Computed values

Al₆Re (#63), Re excess of 0.2 at.% by PBEsol + transition-state theory with r²SCAN vibrations (remark: the same calculation in r2SCAN missed its lab check on diffusion in compounds; a lower path may exist) → activation energy for net-transport (not tracer) diffusion of Al along the a axis at 300 °C 1.75 eV, base-10 logarithm of the net-transport diffusion coefficient of aluminum along [100], as distinct from its tracer value, in cm²/s at 100 °C -26.7, base-10 logarithm of the net-transport diffusion coefficient of aluminum along [100], as distinct from its tracer value, in cm²/s at 300 °C -18.4, base-10 logarithm of the net-transport diffusion coefficient of aluminum along [100], as distinct from its tracer value, in cm²/s at 400 °C -16.1